DFT (r2SCAN) run on TiO2(B) (space group C2/m) finished: shortest interatomic distance involving Ti = 1.770 Å